Simulation summary

r2SCAN+rVV10 gives PuBr2F (P63/mmc) a distance to the convex hull of 0.0 meV/atom, a crystal binding energy relative to isolated atoms of 4.59 eV atom⁻¹, a volumetric mass density of 6.90 g/cc and a formation energy with SOC of -2.676 eV atom⁻¹.
hybrid DFT (HSE06) predicts that a Te dopant on a P site in zinc-blende InP (remark: further charges may be stable) has an E_CBM - E(+/0) of 0.00 eV. As measured, InP (F-43m) has a defect level below the conduction band of 8 meV, or 0.008 eV (for Te, donor).
hybrid DFT (HSE06) predicts that a H interstitial in LaSiP3 (P21/c) has an E(+/-) - E_VBM of 0.99 eV and an E_CBM - E(+/-) of 0.28 eV.
r2SCAN with HSE06 band edges predicts that S on N's site in γ-Ge3N4 (Fd-3m) (remark: further charges may be stable) has an E(+/-) - E_VBM of 2.98 eV and an E_CBM - E(+/-) of 0.46 eV.
DFT (r2SCAN) gives the (110) facet of Ir5CoMg2B2 (P4/mbm) (terminated by 2 Co over MgIr2 and, on the other side, terminated by MgIr2 over B) an averaged surface energy E_surf of 2.21 J/m² and a mean tensile surface stress averaged over in-plane directions of 2.9 N/m.
r2SCAN with HSE06 band edges predicts that N vacancy in YSc5N6 (C2/m) (site 4i at 0.26 0 0.74, in the growth that favours it most) (remark: further charges may be stable; Its formation energy is below zero at every Fermi level, so either the crystal takes up this defect in bulk, or a competing phase that would limit it isn't listed) has a ΔEf(q = +3) with the Fermi energy at the VBM of -2.56 eV and a ΔEf(q = +2) with the Fermi energy at the VBM of -2.44 eV.
DD-RSH-CAM predicts that a Li dopant on a Zn site in Sn2Zn2As3P (C2) has an E(0/-) - E_VBM of 0.02 eV and an E_CBM - E(0/-) of 1.05 eV.
hybrid DFT (HSE06) gives a Ca vacancy defect in V2ZrCaO8 (I-4m2) an E(4+/3+) - E_VBM of 1.20 eV, an E_CBM - E(4+/3+) of 2.78 eV, an E(0/2-) - E_VBM of 1.67 eV and an E_CBM - E(0/2-) of 2.31 eV.